Simulation summary

With r²SCAN+D3(BJ), we obtain for monoclinic C2HgN2Te2 [#12] a direction-averaged hole mass mh (harmonic mean) of 0.792 m0.
With DFT (r2SCAN), we obtain for tetragonal Y2O2Te [#139] (under biaxial strain of +1% in the (110) plane) a unit-cell parameter a of 3.934 angstrom, a c of 12.59 angstrom, a crystal density of 5.753 g/cm3, an average nearest-neighbour interatomic distance of 2.486 angstrom, a shortest Y–X distance (X in the first shell) of 2.246 angstrom and a maximum first-shell Y–neighbour separation r_max of 2.246 angstrom.